DFT results

According to DFT-r2SCAN, Cs₂MnGe₃O₉ [P6₃/m, no. 176] has a magnetic moment per atom of 0.00 μB per atom.
According to DFT-PBEsol, a nanosheet of VTe₂ has a magnetic moment per atom of 0.32 μB per atom.
At the SCAN level, Hf₃VCN₃ [Amm2, no. 38] shows a magnetic moment per atom of 0.21 μB per atom.
According to HSE03, a sheet of FeCl2 has a magnetic moment per atom of 1.33 μB per atom.
According to DFT-PBE, Sr5Rh10Co4Si10 [Fmmm] has a magnetic moment per atom of 0.00 μB per atom.
At the PBE+D3(BJ) level, MoReS3Se [P3m1] (+2.4% biaxial strain in the (0001) plane) shows a magnetic moment per atom of 0.07 μB per atom.
According to LDA (VWN), Co₃Pd [C2/m, no. 12] (spins ferromagnetic) has a magnetic moment per atom of 1.33 μB per atom.
According to DFT-PBE, BaMn3Sn6 [Cmcm] has a magnetic moment per atom of 0.24 μB per atom.